## SnCoFeTa (F-43m, no. 216)
r²SCAN results
total magnetic moment per atom: 0.5 μ_B/atom

## BaCaMg (P4/nmm)
r²SCAN results
avg. Bader charge (Ba): 0.97 e
avg. Bader charge (Ca): 0.95 e
avg. Bader charge (Mg): -1.92 e

## SnRh4Mn3 (I4/mmm, no. 139)
r²SCAN results
Mn 3d PDOS at EF (states/eV/Mn atom): 0.43
Rh 4d PDOS at EF (states/eV/Rh atom): 0.47
Sn 5s PDOS at EF (states/eV/Sn atom): 0.025
Sn 5p PDOS at EF (states/eV/Sn atom): 0.15

## CrFrF6 (C2/m, no. 12)
r2SCAN+U results
NN Cr–F separation: 1.76 Å
NN Fr–F separation: 3.17 Å

## NiMo2B2 (Immm, no. 71)
r²SCAN results
formation energy from the elements: -0.5 eV/atom

## Rb3CrH6 (Fm-3m)
r²SCAN results
NN Cr–H separation: 1.74 Å
NN Rb–H separation: 2.67 Å

## Ru3CoCa2Ge4 (P-4m2, no. 115), 99Ru Mössbauer spectrum
r²SCAN results
average isomer shift relative to Ru metal: -0.43 mm/s

## ordered IrGe0.5Si0.5 (Pmn2_1, no. 31)
r²SCAN results
ρλ product along the least favorable axis: 24.8 ×10⁻¹⁶ Ω m²

## Nb2FePd (P4/mmm)
r²SCAN results
N(EF): 0.62 per eV per atom

## PaPb2K3Te6 (C2/m, no. 12)
r2SCAN+rVV10 results
energy above the convex hull: 0.0 meV per atom
cohesive energy Ec: 3.59 eV/atom
density: 5.74 g/cm^3
formation energy per atom including spin-orbit coupling: -0.991 eV/atom

## Ba8AsP3Br4 (R-3m, no. 166)
r2SCAN+rVV10 results
avg. Bader charge (Ba): 1.37 e
avg. Bader charge (As): -1.86 e
avg. Bader charge (P): -1.90 e
avg. Bader charge (Br): -0.85 e

## Cr2NiPbO8 (P-3m1, no. 164)
HSE06 results
computed Eg^dir: 3.64 eV
computed band gap with SOC: 3.37 eV

## MgO (R-3m, no. 166)
r²SCAN results
electron DOS effective mass: 0.49 mₑ
effective density of states in the conduction band at room temperature: 8.7e+18 cm^-3
energy difference between the first and second conduction bands: 0.56 eV
valence-band hole effective mass: 2.5 mₑ
mdh*: 6.7 mₑ
hole effective density of states (Nv) at room temperature: 4.3e+20 cm^-3

## Ti2La6O5S8 (P2_1/m, no. 11)
r²SCAN results
La 5d orbital occupancy per atom: 1.5
centroid of the occupied La 5d PDOS (E_VBM = 0): -3.10 eV
La 4f orbital occupancy per atom: 0.2
centroid of the occupied La 4f PDOS (E_VBM = 0): -1.67 eV
Ti 3d orbital occupancy per atom: 2.1
centroid of the occupied Ti 3d PDOS (E_VBM = 0): -3.93 eV

## Tm5Sb3 (P63/mcm)
r2SCAN+rVV10 results
incompressibility: 78 GPa

## Ba2CrTaSe6 (C2/m)
r2SCAN+rVV10 results
Cr spin moment magnitude (with SOC): 2.80 Bohr magnetons